r²SCAN gives chalcopyrite copper indium sulfide (+2% biaxial strain parallel to (001)) a lowest q = 0 optical phonon frequency ν_opt (minus sign if imaginary) of 71.63 cm⁻¹.
GGA-PBEsol predicts that VIr3 (Pm-3m) (at 3 GPa) has a lowest q = 0 optical phonon frequency ν_opt (minus sign if imaginary) of 126.7 cm⁻¹.
GGA-PBEsol gives trigonal Al6AsSb5 (P3m1) a lowest q = 0 optical phonon frequency ν_opt (minus sign if imaginary) of 33.32 cm⁻¹, an average lattice thermal conductivity at room temperature of 26.30 W m⁻¹ K⁻¹, a lattice thermal conductivity perpendicular to the c axis at room temperature of 28.96 W m⁻¹ K⁻¹ and a mean κ_lat of the monoisotopic crystal at room temperature of 26.68 W m⁻¹ K⁻¹.
MACE-MPA-0 (machine-learned potential) predicts that tetragonal Pd2Cu2Sn (I4mm) (keeping the Au2Cu2Sn lattice) has a lowest q = 0 optical phonon frequency ν_opt (minus sign if imaginary) of 57.99 cm⁻¹.
PET-OMat-S (machine-learned potential) gives trigonal Ga5AlPBi5 (P3m1) a lowest q = 0 optical phonon frequency ν_opt (minus sign if imaginary) of 20.17 cm⁻¹.
AM05 gives Mg2AgGaTe4 (I-42m) (+4.5% uniaxial strain along [001], other dimensions held) a lowest q = 0 optical phonon frequency ν_opt (minus sign if imaginary) of 42.37 cm⁻¹.
PET-OMat-S (machine-learned potential) gives tetragonal TiCuZn (P4mm) a lowest q = 0 optical phonon frequency ν_opt (minus sign if imaginary) of 85.77 cm⁻¹.
HSEsol gives trigonal ordered Ba0.5Ca0.5ZnGe (P-3m1) a lowest q = 0 optical phonon frequency ν_opt (minus sign if imaginary) of 65.00 cm⁻¹.
HSE06+D3 gives gamma-nitrogen (P = 1 GPa) a lowest q = 0 optical phonon frequency ν_opt (minus sign if imaginary) of 45.13 cm⁻¹.
r²SCAN predicts that cubic MnAu2Ga (Fm-3m) (+2.4% uniaxial deformation along [110]) has a lowest q = 0 optical phonon frequency ν_opt (minus sign if imaginary) of 69.50 cm⁻¹.
PET-OMAD-S (machine-learned potential) predicts that rhombohedral Ti2W3 (R-3m) has a lowest q = 0 optical phonon frequency ν_opt (minus sign if imaginary) of 138.7 cm⁻¹.
vdW-DF2 predicts that cubic IrPt3Si8 (Pm-3m) has a lowest q = 0 optical phonon frequency ν_opt (minus sign if imaginary) of 89.90 cm⁻¹.